Calculated properties

Compound; Space group; System; Theory; Remark; Surface energy [J/m2]
Cs8(N3)7(OH); Pmm2; (011) surface; r2SCAN; -; 0.16
ScInSe2; P6_3/mmc; (0001)-oriented surface; r2SCAN+rVV10; -; 0.25
Bi2W2O9; Pbcn; (211)-oriented surface; r2SCAN; -; 0.72
NbIr2; P4/mcc; (111) surface; r2SCAN+rVV10; -; 2.47
CsAgZrS3; Cmcm; (131) surface; r2SCAN+rVV10; -; 0.52
Sr4Ti4O11; Amm2; (010)-oriented surface; r2SCAN; -; 1.18
CdIn2GeP4; I-4; (102)-oriented surface; r2SCAN+rVV10; may be polar; 0.95
Ba3Cu2In2O5Se2; I4/mmm; (001)-oriented surface; r2SCAN; -; 0.73
Hf5Ir3B; P6_3/mcm; (21-30)-oriented surface; PBEsol; -; 2.25
BiAuO2; C2/c; (10-1)-oriented surface; r2SCAN; -; 0.39
Ba2CuSi3; P6/mmm; (20-21) surface; r2SCAN+rVV10; -; 0.89
As4S4; C2/c; (021)-oriented surface; r2SCAN+rVV10; -; 0.18